Computed values

r2SCAN+rVV10 run on an O dangling bond (backed by two Hf) with added H near the interface of amorphous HfO2 on monolayer WS2, 1.5 Å into the amorphous HfO2 from interface 2 (remark: one site in one model; a lower structure may be missing; not checked against measurements) finished: dissociation energy for release of a free H atom, defect charge q = 0 in both initial and final states = 4.95 eV, Eb (>0 bound, free H atom reference) with EF at the VBM of ML WS2 = 4.80 eV, energy released on binding a free H atom, Fermi level at the middle of the monolayer WS2 band gap = 3.94 eV, Eb (>0 bound, free H atom reference) with EF at the CBM of ML WS2 = 3.08 eV
ωB97M-V/SMD//B3LYP-D4 run on the third transition state in the aqueous cleavage of the Si-N bond of Si(NH2)F2-NHSiH3 (a cluster model of silicon nitride) by two HF, 3 further explicit waters, etchant at 1 mol/L, its parts already together, associative path; at this point: 2 H transfers finished: Wiberg index of the scissile Si–N bond to the leaving group = 0.61, charge of the central Si in Knizia's intrinsic atomic orbital scheme = 1.92 e, IAO charge on the leaving N = -1.13 e